Computed values

- tetragonal Zn12Mg (#139): a learned potential, Reuss's bound at 300 K, on a structure that the potential relaxed and DFT didn't Reuss bulk modulus at 300 K by a learned potential 63.7 GPa
- PdP2 (C2/c): PET-OMAD, Reuss's bound at 300 K (on a structure that the potential relaxed and DFT didn't) Reuss bulk modulus at 300 K by a learned potential 101 GPa
- hexagonal TaSb (#191): PET-OMAD, Reuss's bound at 300 K (on a structure that the potential relaxed and DFT didn't) Reuss bulk modulus at 300 K by a learned potential 132 GPa
- TbThW2C3 (Cm): PET-OMat, Reuss's bound at 300 K, on a structure that the potential relaxed and DFT didn't Reuss bulk modulus at 300 K by a learned potential 158.4 GPa
- cubic MgPd6BBi (#216): a learned potential, Reuss's bound at 300 K, on a structure that the potential relaxed and DFT didn't Reuss bulk modulus at 300 K by a learned potential 144.9 GPa
- trigonal Zr2MnLi2Cl12 (#149): a learned potential, Reuss's bound at 300 K, on a structure that the potential relaxed and DFT didn't Reuss bulk modulus at 300 K by a learned potential 29.8 GPa
- YTiTaO6 (P312): PET-OMAD, Reuss's bound at 300 K (on a structure that the potential relaxed and DFT didn't) Reuss bulk modulus at 300 K by a learned potential 147 GPa
- orthorhombic GaPd2Y (#62): a learned potential, Reuss's bound at 300 K, on a structure that the potential relaxed and DFT didn't Reuss bulk modulus at 300 K by a learned potential 113.6 GPa